Q: What does r2SCAN+rVV10 give for Ba2GeTe2Se2 (P21/m) (at 300 K)?
A: The median mean free path of heat-carrying phonons is 17 nm, the median velocity of the phonons responsible for heat conduction is 1.5 km/s and the τ_median of heat-conducting phonons is 9.7 ps.

Task: estimate the r2SCAN+U result for Rb3MnO3 (P21/c) (at 300 K).
Answer: median mean free path of heat-carrying phonons 12 nm, median velocity of the phonons responsible for heat conduction 1.7 km/s and τ_median of heat-conducting phonons 6.6 ps

Task: estimate the r2SCAN+rVV10 result for MgCaBaP2 (Cmc2_1) (at 300 K).
Answer: median mean free path of heat-carrying phonons 35 nm, median velocity of the phonons responsible for heat conduction 2.5 km/s and τ_median of heat-conducting phonons 13 ps

Task: estimate the r2SCAN result for Cu3MoS4 (P-43m) (at 600 K).
Answer: median mean free path of heat-carrying phonons 19 nm, median velocity of the phonons responsible for heat conduction 1.9 km/s and τ_median of heat-conducting phonons 9.9 ps